First-principles data

compound & functional & remark & result \\
\hline
amorphous Al54B26Si20 oxynitride with 5% N & r²SCAN with HSE06's shift & a learned potential made the glass & theoretical Tauc gap 6.380 eV; refractive index at 633 nm 1.603 \\
63.6Ta$_{2}$O$_{5}$·23.4Al$_{2}$O$_{3}$·13.1ZrO$_{2}$ glass & r²SCAN with HSE06's shift & a learned potential made the glass & theoretical Tauc gap 4.773 eV; refractive index at 633 nm 1.990 \\
34.1B$_{2}$O$_{3}$·34.1CaO·14.1Al$_{2}$O$_{3}$·17.8SiO$_{2}$ glass & r²SCAN with HSE06's shift & a learned potential made the glass & theoretical Tauc gap 6.785 eV; refractive index at 633 nm 1.579 \\
amorphous Sb34Ge27Se39 & r²SCAN with HSE06's shift & a learned potential made the glass; this method failed a lab check: Tauc gap, between like materials & theoretical Tauc gap 0.517 eV \\
(Al$_{2}$O$_{3}$)$_{0.69}$(Y$_{2}$O$_{3}$)$_{0.31}$ glass & r²SCAN with HSE06's shift & a learned potential made the glass & theoretical Tauc gap 5.734 eV; refractive index at 633 nm 1.781 \\
amorphous Si66Ca34 oxynitride with 52% N & r²SCAN with HSE06's shift & a learned potential made the glass & theoretical Tauc gap 4.860 eV; refractive index at 633 nm 1.837 \\
46In$_{2}$O$_{3}$·35GeO$_{2}$·19ZnO glass & r²SCAN with HSE06's shift & a learned potential made the glass & theoretical Tauc gap 2.372 eV; refractive index at 633 nm 2.034 \\
Si$_{31}$Te$_{69}$ glass & r²SCAN with HSE06's shift & a learned potential made the glass; this method failed a lab check: Tauc gap, between like materials & theoretical Tauc gap 1.174 eV \\
amorphous Si53Al47 oxynitride with 41% N & r²SCAN with HSE06's shift & a learned potential made the glass & theoretical Tauc gap 5.034 eV; refractive index at 633 nm 1.766 \\
73.4SiO$_{2}$·26.6Al$_{2}$O$_{3}$ glass & r²SCAN with HSE06's shift & a learned potential made the glass & theoretical Tauc gap 6.482 eV; refractive index at 633 nm 1.508 \\
77Al$_{2}$O$_{3}$·23SiO$_{2}$ glass & r²SCAN with HSE06's shift & a learned potential made the glass & theoretical Tauc gap 5.766 eV; refractive index at 633 nm 1.651 \\
Si$_{0.78}$Y$_{0.22}$O$_{1.087}$N$_{0.535}$ glass & r²SCAN with HSE06's shift & a learned potential made the glass & theoretical Tauc gap 5.194 eV; refractive index at 633 nm 1.807 \\
84SiO$_{2}$·16MgO glass & r²SCAN with HSE06's shift & a learned potential made the glass & theoretical Tauc gap 6.941 eV; refractive index at 633 nm 1.488 \\
Si$_{0.91}$Al$_{0.09}$O$_{0.839}$N$_{0.744}$ glass & r²SCAN with HSE06's shift & a learned potential made the glass & theoretical Tauc gap 5.219 eV; refractive index at 633 nm 1.761 \\
93SiO$_{2}$·4.3Y$_{2}$O$_{3}$·2.7B$_{2}$O$_{3}$ glass & r²SCAN with HSE06's shift & a learned potential made the glass & theoretical Tauc gap 7.031 eV; refractive index at 633 nm 1.519 \\
82SiO$_{2}$·9.3Al$_{2}$O$_{3}$·8.7GeO$_{2}$ glass & r²SCAN with HSE06's shift & a learned potential made the glass & theoretical Tauc gap 6.291 eV; refractive index at 633 nm 1.493 \\